Calculated properties

r²SCAN gives SrCu₃Si₂ (C2/m) a real part of the dielectric constant at a wavelength of 633 nm of -4.6 and an imaginary relative permittivity (2nk) at 633 nm of 13.
r²SCAN gives Ti5GaAl4 (P4/mmm) a real part of the dielectric constant at a wavelength of 633 nm of 1.7 and an imaginary relative permittivity (2nk) at 633 nm of 17.
r²SCAN predicts that ZrTaMn₂Ir₂Al₂ (P4̄m2) has a real part of the dielectric constant at a wavelength of 633 nm of 7.8 and an imaginary relative permittivity (2nk) at 633 nm of 19.
r²SCAN gives ScCuSi₂ (Cmcm) a real part of the dielectric constant at a wavelength of 633 nm of 2.6 and an imaginary relative permittivity (2nk) at 633 nm of 21.
r²SCAN gives Pd₃SbAs (C2/m) a real part of the dielectric constant at a wavelength of 633 nm of -9.3 and an imaginary relative permittivity (2nk) at 633 nm of 20.
r²SCAN predicts that EuRh₆Si₄ (P6̄m2) has a real part of the dielectric constant at a wavelength of 633 nm of 4.0 and an imaginary relative permittivity (2nk) at 633 nm of 23.
r²SCAN predicts that Li₄Au₂InAl (P4̄m2) has a real part of the dielectric constant at a wavelength of 633 nm of -15 and an imaginary relative permittivity (2nk) at 633 nm of 3.4.
r²SCAN gives La2YInC (P4/mmm) a real part of the dielectric constant at a wavelength of 633 nm of 3.9 and an imaginary relative permittivity (2nk) at 633 nm of 17.